Computed values

Formula, Space group, System, Functional, Result
monoclinic ZrO2, P21/c, "Y on Zr's site next to a vacancy of O, charge 0, spin 1/2, on the O site with 3 Zr at a mean 2.09 Å, about C1 symmetry, nucleus: Zr with 6 O at 2.05 to 2.27 Å, 3.49 Å from the atom with the most spin", HSE, net spin on the atom (in its Voronoi cell) 0.226 electrons; net s spin on the atom (in its PAW sphere) 0.018 electrons; net p spin on the atom (in its PAW sphere) 0.006 electrons; net d spin on the atom (in its PAW sphere) 0.090 electrons; net f spin on the atom (in its PAW sphere) 0.001 electrons
monoclinic hafnium dioxide, -, "(Ti_Hf–Si_Hf) defect complex, charge -1, spin 1/2, about C1 symmetry, nucleus: Hf with 7 O at 2.05 to 2.25 Å, 3.33 Å from the atom with the most spin", r2SCAN on HSE06 geometries, net spin on the atom (in its Voronoi cell) 0.004 electrons
4H-SiC, P63mc, "Ag on Si's site, 4H polytype, charge 0, spin 3/2, on the hexagonal site of Si, about C3v symmetry, nucleus: Si with 4 C at 1.88 to 1.89 Å, 6.18 Å from the atom with the most spin, mean of 3 alike", r2SCAN on HSE06 geometries, net spin on the atom (in its Voronoi cell) 0.005 electrons
diamond cubic Si, Fd-3m, "Au on Si's site next to Te on Si's site, charge 0, spin 1/2, about Cs symmetry, nucleus: Au with 3 Si at 2.35 to 2.38 Å and 1 Te at 2.75 Å, part of the defect and with the most spin", r2SCAN on HSE06 geometries, net spin on the atom (in its Voronoi cell) 0.183 electrons